Task: estimate the r²SCAN result for monoclinic CoAl2Si [P21/m].
Answer: volume per atom 13.3 A^3/atom

Q: What does r2SCAN+rVV10 give for rhombohedral Sc(AsF6)F2 [R-3m]?
A: The volume per atom is 11.8 A^3/atom.

Task: estimate the r²SCAN result for Mn2RuSn [I-4m2].
Answer: volume per atom 15.4 A^3/atom

Q: What does r²SCAN give for orthorhombic MnFeB4 [Cmmm]?
A: The volume per atom is 8.3 A^3/atom.

Task: estimate the r²SCAN result for Zr2MoN3 [Cmcm].
Answer: volume per atom 11.3 A^3/atom

Q: What does r2SCAN+rVV10 give for GeSe2 [P-3m1] (no spin)?
A: The volume per atom is 23.0 A^3/atom.

Task: estimate the r²SCAN result for tetragonal K4Sr8Nb5V7O36 [I-4m2].
Answer: volume per atom 12.1 A^3/atom

Task: estimate the r²SCAN result for BaAu3GaS4 [Pbca].
Answer: volume per atom 26.0 A^3/atom

Q: What does r2SCAN+rVV10 give for Fe2CO2F6 [Ima2]?
A: The volume per atom is 12.7 A^3/atom.

Q: What does r2SCAN+rVV10 give for Ge3MoN4 [P-1]?
A: The volume per atom is 13.6 A^3/atom.

Q: What does r²SCAN give for Ti3W4C5 [R-3m]?
A: The volume per atom is 11.2 A^3/atom.

Q: What does r2SCAN+rVV10 give for monoclinic MoCoP4 [P21] (spin-restricted)?
A: The volume per atom is 13.9 A^3/atom.

Task: estimate the r²SCAN result for tetragonal Nb5Ru4B [I4/mmm] (spin-restricted).
Answer: volume per atom 15.3 A^3/atom

Q: What does r²SCAN give for PdHfO4 [P21/c]?
A: The volume per atom is 11.6 A^3/atom.

Task: estimate the r²SCAN result for monoclinic Na3Mg2Hf2O6N [C2/m].
Answer: volume per atom 11.3 A^3/atom

Task: estimate the r²SCAN result for trigonal Li3ScNi2 [P3].
Answer: volume per atom 15.6 A^3/atom